Simulation summary

crystal, space group, case, theory, result
ScAsGa4Al2N8, "I-4m2, No. 119", -, DFT (PBE), density of states within about 0.4 eV of the Fermi level 0.069 states/eV per atom
TiNbW2Co8, P3m1, +1.5% biaxial strain in the (11-20) plane, DFT (PBEsol), "density of states within about 0.4 eV of the Fermi level 1.509 states/eV per atom; spin polarisation near the Fermi level -3.35 %; largest spin moment on one atom 0.413 μB; energy relative to the unstrained cell 7.736 meV/atom; mean in-plane stress, positive in tension 7.095 GPa"
Ti8C5, "R-3m, No. 166", -, DFT (PBEsol), density of states within about 0.4 eV of the Fermi level 0.489 states/eV per atom
ordered W0.75Mo0.25Se0.5Te1.5, "Pm, No. 6", -3% (001) biaxial strain, DFT-LDA, density of states within about 0.4 eV of the Fermi level 0.285 states/eV per atom